formula  system  functional  charge on the Ru atom from Hirshfeld population analysis (HPA) [e]  least positive net Hirshfeld charge on one coordinated CO [e]  highest net charge on an individual carbonyl ligand from Hirshfeld population analysis [e]  Hirshfeld charge on the tetrahydrofuran ligand [e]  Hirshfeld ρ_s(Ru)  min. Hirshfeld spin on one CO ligand
gaseous Ru(CO)3(thf)⁺  doublet, cation of: tricarbonyl(tetrahydrofuran)ruthenium  ωB97X-D3(BJ)  0.38  0.05  0.13  0.32  0.98  0.00